Task: estimate the PBE+D3 result for rock-salt AgCl in Fm-3m (on the lattice of AgBr).
Answer: C11 21.15 GPa, C12 23.55 GPa and C44 7.34 GPa
Experiment gives unstrained AgCl (Fm-3m) a C11 of 58.6 GPa (295 K) and a C44 of 6.35 GPa (single crystal, 230 K). Experiment gives unstrained AgCl (NaCl type, Fm-3m) a C12 of 36.2 GPa (single crystal, 298 K).

Task: estimate the MACE-MPA-0 (machine-learned potential) result for KCuO in F-43m.
Answer: C11 107.5 GPa, C12 14.16 GPa and C44 -732.0 GPa

Task: estimate the MACE-MPA-0 (machine-learned potential) result for TiNbSe₄ in P4̄m2.
Answer: C11 93.08 GPa, C12 76.48 GPa, C13 49.22 GPa, C33 74.93 GPa and C44 -36.02 GPa

Q: What does MACE-MPA-0 (machine-learned potential) give for LaY₂LuO₆ in P3m1?
A: The C11 is 208.7 GPa, the C12 is 142.0 GPa, the C13 is 94.79 GPa, the C33 is 161.0 GPa and the C44 is 73.15 GPa.

Q: What does PET-OMat-S (machine-learned potential) give for Lu4Se3S in Pm-3m?
A: The C11 is 194.2 GPa, the C12 is 14.32 GPa and the C44 is -0.83 GPa.

Q: What does MACE-MPA-0 (machine-learned potential) give for Ni₂CuIn in F4̄3m?
A: The C11 is 132.5 GPa, the C12 is 139.3 GPa and the C44 is 77.99 GPa.

Task: estimate the DFT (PBE) result for cubic perovskite lead(II) zirconate (remark: doubtful).
Answer: C11 294.6 GPa, isotropic Poisson ratio (VRH) 0.286 and longitudinal wave speed cL in a polycrystal 5.764 km/s
In the lab, it shows a C11 of 212 GPa (cubic perovskite, single crystal, paraelectric phase, 151 K above Tc, slightly clamped, Brillouin light scattering).

Q: What does PET-OMAD-S+D3(BJ) (machine-learned potential) give for cubic disilver oxide in Pn3̄m?
A: The C11 is 88.74 GPa, the C12 is 98.06 GPa and the C44 is -5.64 GPa.

Q: What does SevenNet-l3i5 (machine-learned potential) give for LiScCu2O4 in P4/mmm?
A: The C11 is 332.7 GPa, the C12 is 192.2 GPa, the C13 is 16.96 GPa, the C33 is 150.3 GPa and the C44 is -20.34 GPa.

Q: What does MACE-MPA-0 (machine-learned potential) give for TaNb₂HfC₃ in R3m?
A: The C11 is 451.9 GPa, the C12 is 172.0 GPa, the C13 is 152.3 GPa, the C33 is 359.4 GPa and the C44 is -3.57 GPa.

Q: What does PET-OMat-S (machine-learned potential) give for YAsGa₄Al₂N₈ in I4̄m2?
A: The C11 is 92.00 GPa, the C12 is 230.4 GPa, the C13 is 115.4 GPa, the C33 is 193.9 GPa and the C44 is -33.03 GPa.

Q: What does SevenNet-0 (machine-learned potential) give for Ba₂TiNbS₆ in P3̄m1?
A: The C11 is 67.48 GPa, the C12 is 30.80 GPa, the C13 is 21.80 GPa, the C33 is 94.87 GPa and the C44 is -5.20 GPa.

Q: What does DFT (PBEsol) give for Na₂O (sodium monoxide) in Pn3̄m?
A: The C11 is 27.74 GPa, the C12 is 32.20 GPa and the C44 is 14.30 GPa.

Task: estimate the MACE-MPA-0+D3(BJ) (machine-learned potential) result for Na₂TaNbO₆ in R3̄.
Answer: C11 264.3 GPa, C12 84.56 GPa, C13 87.12 GPa, C33 235.1 GPa and C44 -0.18 GPa

Task: estimate the DFT (PBEsol) result for KLiTe₂ in P6₃/mmc (remark: doubtful: the cell is unstable against strain in DFT).
Answer: C11 22.41 GPa, C12 16.16 GPa, C13 13.50 GPa, C33 28.44 GPa and C44 -47.69 GPa

Q: What does r2SCAN meta-GGA give for B2 HfIr in Pm3̄m (remark: doubtful: the cell is unstable against strain in DFT)?
A: The C11 is 172.6 GPa, the C12 is 242.6 GPa and the C44 is 71.52 GPa.

Task: estimate the MACE-MPA-0 (machine-learned potential) result for Hf₂ZrNbO₈ in I4̄2m.
Answer: C11 405.8 GPa, C12 144.0 GPa, C13 102.4 GPa, C33 320.3 GPa and C44 2.00 GPa

Task: estimate the SevenNet-l3i5 (machine-learned potential) result for Pb₂SnTiO₆ in P4mm.
Answer: C11 170.2 GPa, C12 86.88 GPa, C13 48.93 GPa, C33 49.01 GPa and C44 -10.09 GPa

Q: What does PET-OMat-S (machine-learned potential) give for Mg₄As₂Te in P6̄m2 (keeping the Mg₄As₂Se lattice)?
A: The C11 is 80.09 GPa, the C12 is 60.33 GPa, the C13 is 20.17 GPa, the C33 is 80.15 GPa and the C44 is -2.28 GPa.

Q: What does PBE+D3(BJ) give for TlLiOS in P4/nmm (remark: doubtful: the cell is unstable against strain in DFT)?
A: The C11 is 96.87 GPa, the C12 is 57.17 GPa, the C13 is 35.89 GPa, the C33 is 71.79 GPa and the C44 is -111.2 GPa.

Task: estimate the PET-OMat-S (machine-learned potential) result for Al₂NP in P3̄m1.
Answer: C11 171.7 GPa, C12 97.48 GPa, C13 80.74 GPa, C33 315.2 GPa and C44 29.90 GPa

Q: What does DFT (PBE) give for Pb₂SeTe in P4̄m2?
A: The C11 is 22.88 GPa, the C12 is 33.07 GPa, the C13 is 26.10 GPa, the C33 is 29.30 GPa and the C44 is -5.81 GPa.

Task: estimate the PET-OMat-S+D3(BJ) (machine-learned potential) result for ScInSe₂Te in R3m (remark: doubtful: the cell is unstable against strain in DFT).
Answer: C11 66.58 GPa, C12 52.28 GPa, C13 22.67 GPa, C33 49.06 GPa and C44 0.16 GPa

Q: What does PET-MAD-S 1.6 (machine-learned potential) give for Cu3Al3N2F6 in P-4m2?
A: The C11 is 156.7 GPa, the C12 is 87.35 GPa, the C13 is 74.17 GPa, the C33 is 145.4 GPa and the C44 is -1579 GPa.